DFT results

Compound & Symmetry & Theory & Effective mass of electrons [m0] \\
\hline
sinoite (Si$_{2}$N$_{2}$O) & - & GGA-PBE & 0.46 \\
Sr$_{2}$MgPb$_{2}$O$_{7}$ & P$\bar{4}$2$_{1}$m & r²SCAN & 0.42 \\